{"compound": "Hf4 N5 Ta2", "space_group": "R-3m", "method": "DFT (r2SCAN)", "ΔH_f [eV/atom]": -1.6}
{"compound": "I1 Mg1 Rb2 Sb1", "space_group": "P4/nmm", "system": "treated as non-magnetic", "method": "optB86b-vdW", "ΔH_f [eV/atom]": -1.0}